crystal	space group	system	functional	remark	result
α-aluminum oxide	R-3c, no. 167	Fe substitutional on Al (FeAl), neutral defect with 5 unpaired electrons, concentration 1 × 10²⁰ cm⁻³	PBEsol (partly with r2SCAN force constants) + T-matrix and Boltzmann transport	the same calculation in r2SCAN missed its lab check; leaves out scattering by the defect's spin or reorientation	average rate of phonon scattering by defects at 2 THz from bond-stiffness changes alone 0.063 ns⁻¹; average rate of phonon scattering by defects at 3 THz from bond-stiffness changes alone 0.33 ns⁻¹; average rate of phonon scattering by defects at 4 THz from bond-stiffness changes alone 1.2 ns⁻¹; average rate of phonon scattering by defects at 6 THz from bond-stiffness changes alone 13 ns⁻¹; average rate of phonon scattering by defects at 8 THz from bond-stiffness changes alone 48 ns⁻¹; average rate of phonon scattering by defects at 12 THz from bond-stiffness changes alone 50 ns⁻¹
indium(III) nitride	-	As substitutional on In (AsIn), +2 charge state, 1 × 10²⁰ defects per cm³, excluding phonon scattering by free carriers	r2SCAN + T-matrix and Boltzmann transport	this method missed its lab check on dopants that give free carriers; the defect's scattering is probably a little low	average rate of phonon scattering by defects at 0.5 THz from bond-stiffness changes alone 0.0089 ns⁻¹; average rate of phonon scattering by defects at 1 THz from bond-stiffness changes alone 0.15 ns⁻¹; average rate of phonon scattering by defects at 1.5 THz from bond-stiffness changes alone 0.91 ns⁻¹; average rate of phonon scattering by defects at 2 THz from bond-stiffness changes alone 3.9 ns⁻¹; average rate of phonon scattering by defects at 3 THz from bond-stiffness changes alone 38 ns⁻¹; average rate of phonon scattering by defects at 4 THz from bond-stiffness changes alone 51 ns⁻¹
diamond (C)	-	substitutional Er atom, charge state -1, free-carrier scattering neglected, defect concentration 1 × 10²⁰ cm⁻³	r2SCAN + T-matrix and Boltzmann transport	this method missed its lab check on dopants that give free carriers	average rate of phonon scattering by defects at 4 THz from bond-stiffness changes alone 6.2 ns⁻¹; average rate of phonon scattering by defects at 6 THz from bond-stiffness changes alone 94 ns⁻¹; average rate of phonon scattering by defects at 8 THz from bond-stiffness changes alone 900 ns⁻¹; average rate of phonon scattering by defects at 12 THz from bond-stiffness changes alone 120 ns⁻¹; average rate of phonon scattering by defects at 16 THz from bond-stiffness changes alone 180 ns⁻¹; average rate of phonon scattering by defects at 24 THz from bond-stiffness changes alone 140 ns⁻¹
cubic aluminium phosphide	-	O substitutional on P (OP), 1×10²⁰ cm⁻³ defects in the +1 charge state, O displaced from the lattice site on relaxation, without phonon–carrier scattering	PBEsol (partly with r2SCAN force constants) + T-matrix and Boltzmann transport	the same calculation in r2SCAN missed its lab check on dopants that give free carriers; the defect's scattering is probably a little low	average rate of phonon scattering by defects at 1 THz from bond-stiffness changes alone 0.25 ns⁻¹; average rate of phonon scattering by defects at 1.5 THz from bond-stiffness changes alone 1.7 ns⁻¹; average rate of phonon scattering by defects at 2 THz from bond-stiffness changes alone 9.0 ns⁻¹; average rate of phonon scattering by defects at 3 THz from bond-stiffness changes alone 85 ns⁻¹; average rate of phonon scattering by defects at 4 THz from bond-stiffness changes alone 86 ns⁻¹; average rate of phonon scattering by defects at 6 THz from bond-stiffness changes alone 120 ns⁻¹
zinc-blende boron phosphide	-	F interstitial (F_i), +1 charge state, 1 × 10²⁰ defects per cm³, excluding phonon scattering by free carriers	r2SCAN + T-matrix and Boltzmann transport	this method missed its lab check on dopants that give free carriers; rough, as an atom is too loosely held to be harmonic; its structure depends on the supercell's size	average rate of phonon scattering by defects at 1.5 THz from bond-stiffness changes alone 0.11 ns⁻¹; average rate of phonon scattering by defects at 2 THz from bond-stiffness changes alone 21 ns⁻¹; average rate of phonon scattering by defects at 3 THz from bond-stiffness changes alone 3.6 ns⁻¹; average rate of phonon scattering by defects at 4 THz from bond-stiffness changes alone 4.3 ns⁻¹; average rate of phonon scattering by defects at 6 THz from bond-stiffness changes alone 33 ns⁻¹; average rate of phonon scattering by defects at 8 THz from bond-stiffness changes alone 79 ns⁻¹
wurtzite AlN	P63mc	Cl on N's site, neutral, Cl relaxed off the site, 1e20 defects/cm³	r2SCAN + T-matrix and Boltzmann transport	this method missed its lab check; the change in the bonds probably reaches beyond the atoms calculated	average rate of phonon scattering by defects at 2 THz from bond-stiffness changes alone 7.8 ns⁻¹; average rate of phonon scattering by defects at 3 THz from bond-stiffness changes alone 150 ns⁻¹; average rate of phonon scattering by defects at 4 THz from bond-stiffness changes alone 360 ns⁻¹; average rate of phonon scattering by defects at 6 THz from bond-stiffness changes alone 100 ns⁻¹; average rate of phonon scattering by defects at 8 THz from bond-stiffness changes alone 160 ns⁻¹; average rate of phonon scattering by defects at 12 THz from bond-stiffness changes alone 200 ns⁻¹
boron nitride	F-43m, no. 216	Na substitutional on B (NaB), defect charge +1, spin moment 3 μ_B, concentration 1·10²⁰ cm⁻³, neglecting scattering by free electrons and holes	PBEsol (partly with r2SCAN force constants) + T-matrix and Boltzmann transport	the same calculation in r2SCAN missed its lab check on dopants that give free carriers; the defect's scattering is probably a little low; leaves out scattering by the defect's spin or reorientation; from a small supercell, whose images affect the defect strongly	average rate of phonon scattering by defects at 3 THz from bond-stiffness changes alone 1.6 ns⁻¹; average rate of phonon scattering by defects at 4 THz from bond-stiffness changes alone 8.2 ns⁻¹; average rate of phonon scattering by defects at 6 THz from bond-stiffness changes alone 350 ns⁻¹; average rate of phonon scattering by defects at 8 THz from bond-stiffness changes alone 390 ns⁻¹; average rate of phonon scattering by defects at 12 THz from bond-stiffness changes alone 95 ns⁻¹; average rate of phonon scattering by defects at 16 THz from bond-stiffness changes alone 130 ns⁻¹
zinc-blende GaAs	F-43m	Sr on Ga's site, charge -1, Sr relaxed off the site, no free-carrier scattering, 1e20 defects/cm³	PBEsol (partly with r2SCAN force constants) + T-matrix and Boltzmann transport	the same calculation in r2SCAN missed its lab check on dopants that give free carriers; the defect's scattering is probably a little low; from a small supercell, whose images affect the defect strongly; rough, as an atom is too loosely held to be harmonic	average rate of phonon scattering by defects at 0.5 THz from bond-stiffness changes alone 0.67 ns⁻¹; average rate of phonon scattering by defects at 1 THz from bond-stiffness changes alone 270 ns⁻¹; average rate of phonon scattering by defects at 1.5 THz from bond-stiffness changes alone 99 ns⁻¹; average rate of phonon scattering by defects at 2 THz from bond-stiffness changes alone 86 ns⁻¹; average rate of phonon scattering by defects at 3 THz from bond-stiffness changes alone 57 ns⁻¹; average rate of phonon scattering by defects at 4 THz from bond-stiffness changes alone 53 ns⁻¹
beta-gallium(III) oxide	-	As substitutional on Ga (AsGa), Ga_oct site, charge state +2, n_def = 1 × 10²⁰ cm⁻³, scattering by free carriers not included	HSE06 (partly with r2SCAN force constants) + T-matrix and Boltzmann transport	the same calculation in r2SCAN missed its lab check on dopants that give free carriers; the defect's scattering is probably a little low	average rate of phonon scattering by defects at 1.5 THz from bond-stiffness changes alone 0.89 ns⁻¹; average rate of phonon scattering by defects at 2 THz from bond-stiffness changes alone 5.7 ns⁻¹; average rate of phonon scattering by defects at 3 THz from bond-stiffness changes alone 20 ns⁻¹; average rate of phonon scattering by defects at 4 THz from bond-stiffness changes alone 55 ns⁻¹; average rate of phonon scattering by defects at 6 THz from bond-stiffness changes alone 64 ns⁻¹
rutile stannic oxide	P42/mnm, no. 136	Nb substitutional on Sn (NbSn), +1 charge state, 1 × 10²⁰ defects per cm³, excluding phonon scattering by free carriers	HSE06 (partly with r2SCAN force constants) + T-matrix and Boltzmann transport	the same calculation in r2SCAN missed its lab check on dopants that give free carriers; the defect's scattering is probably a little low; the change in the bonds probably reaches beyond the atoms calculated	average rate of phonon scattering by defects at 1.5 THz from bond-stiffness changes alone 0.38 ns⁻¹; average rate of phonon scattering by defects at 2 THz from bond-stiffness changes alone 3.5 ns⁻¹; average rate of phonon scattering by defects at 3 THz from bond-stiffness changes alone 40 ns⁻¹; average rate of phonon scattering by defects at 4 THz from bond-stiffness changes alone 37 ns⁻¹; average rate of phonon scattering by defects at 6 THz from bond-stiffness changes alone 22 ns⁻¹; average rate of phonon scattering by defects at 8 THz from bond-stiffness changes alone 59 ns⁻¹
aluminum arsenide	-	H substitutional on As (HAs), 1×10²⁰ cm⁻³ defects in the +2 charge state, H displaced from the lattice site on relaxation, without phonon–carrier scattering	HSE06 (partly with r2SCAN force constants) + T-matrix and Boltzmann transport	the same calculation in r2SCAN missed its lab check on dopants that give free carriers; the defect's scattering is probably a little low	average rate of phonon scattering by defects at 0.5 THz from bond-stiffness changes alone 0.095 ns⁻¹; average rate of phonon scattering by defects at 1 THz from bond-stiffness changes alone 2.0 ns⁻¹; average rate of phonon scattering by defects at 1.5 THz from bond-stiffness changes alone 24 ns⁻¹; average rate of phonon scattering by defects at 2 THz from bond-stiffness changes alone 170 ns⁻¹; average rate of phonon scattering by defects at 3 THz from bond-stiffness changes alone 96 ns⁻¹; average rate of phonon scattering by defects at 4 THz from bond-stiffness changes alone 97 ns⁻¹
silicon	-	Co at a substitutional site (CoSi), -1 charge state, 1 × 10²⁰ defects per cm³, excluding phonon scattering by free carriers	r2SCAN + T-matrix and Boltzmann transport	this method missed its lab check on dopants that give free carriers; rough, as its electronic state depends on the k-points; its structure depends on the supercell's size	average rate of phonon scattering by defects at 1 THz from bond-stiffness changes alone 1.3 ns⁻¹; average rate of phonon scattering by defects at 1.5 THz from bond-stiffness changes alone 10 ns⁻¹; average rate of phonon scattering by defects at 2 THz from bond-stiffness changes alone 81 ns⁻¹; average rate of phonon scattering by defects at 3 THz from bond-stiffness changes alone 200 ns⁻¹; average rate of phonon scattering by defects at 4 THz from bond-stiffness changes alone 100 ns⁻¹; average rate of phonon scattering by defects at 6 THz from bond-stiffness changes alone 83 ns⁻¹